- AlB2-type ScB2 in P6/mmm: DFT (LDA) lowest q = 0 optical phonon frequency ν$_{opt}$ (minus sign if imaginary) 435.1 1/cm
- BiNbTe₄ in Imma, No. 74, +0.5% biaxial strain in the (010) plane: PET-OMAD-S (machine-learned potential) strain energy per atom 0.050 meV atom⁻¹, average in-plane normal stress (+ tensile, − compressive) 0.049 GPa